Computed values

formula, space group, system, theory, "electronic permittivity, as AMSET was given it"
indium gallium telluride (InGa3Te4), P63mc, -, perturbation theory (r²SCAN), 8.6
AgBaFSe, P4/nmm, "temperature: 300, bands: hse06, carriers: electrons, doping: 19", perturbation theory (r²SCAN), 5.1
SbSe2, C2/m, -, perturbation theory (r²SCAN), 14.3
Lu2S2Te, Immm, -, perturbation theory (r²SCAN), 6.6
CdCu2S2Se2Si, C2, -, perturbation theory (r²SCAN), 7.6
half-Heusler GePtTi, -, -, perturbation theory (r²SCAN), 17.4
strontium bismuth telluride (Sr2Bi2Te5), P-3m1, "temperature: 600, bands: hse06, carriers: electrons, doping: 19", perturbation theory (r²SCAN), 11.8
Cd2SeTe, R3m, -, perturbation theory (r²SCAN), 7.2
CdZn3S4, I-42m, "temperature: 900, bands: hse06, carriers: holes, doping: 19", perturbation theory (r²SCAN), 5.5
ISbZn2, I-42d, -, perturbation theory (r²SCAN), 7.7
Ag2SiS3, P21/c, -, perturbation theory (r²SCAN), 6.0
BiTaO4, Pnna, -, perturbation theory (r²SCAN), 5.4
BaSr2AlO4F, I4/mcm, -, perturbation theory (r²SCAN), 3.3
BBa3O3Sb, P63/mmc, "temperature: 900, bands: hse06, carriers: holes, doping: 19", perturbation theory (r²SCAN), 5.0
Na2MgGeO4, Pc, -, perturbation theory (r²SCAN), 2.6
As2Rb2Si, Ibam, -, perturbation theory (r²SCAN), 5.5
Ag2GeMgO4, I-4, -, perturbation theory (r²SCAN), 4.1
stannite Cu2CdSiTe4, I-42m, -, perturbation theory (r²SCAN), 10.8
cubic Sr2Si, Fm-3m, "temperature: 900, bands: hse06, carriers: electrons, doping: 19", perturbation theory (r²SCAN), 9.3
sodium indium chloride (NaInCl3), P21, "temperature: 900, bands: hse06, carriers: electrons, doping: 19", perturbation theory (r²SCAN), 3.2
Ge3Se2Te, P3m1, -, perturbation theory (r²SCAN), 29.0
Li2SiSrTe4, I-42m, -, perturbation theory (r²SCAN), 6.3
calcite-type BInO3, -, -, perturbation theory (r²SCAN), 3.4
pyrite-type CdS2, -, -, perturbation theory (r²SCAN), 6.6